DFT results

r²SCAN gives a Zn atom (bonded to 4 O; 3.39 Å from the defect) at an O vacancy holding one H (charge +1; as H on metal; the missing O was bonded to 1 Ga and 2 Zn; nearest metals Ga at 1.6 Å, Zn at 2.0 Å, Zn at 2.1 Å, Zn at 3.4 Å and Ga at 3.6 Å) in InGaZnO4 in a low-density amorphous state at 5.24 g/cm³ (remark: such values missed their lab check; a learned potential made the glass) a C_Q (e²qQ/h) of ⁶⁷Zn of -17.7 MHz and a quadrupole asymmetry parameter η of 0.72.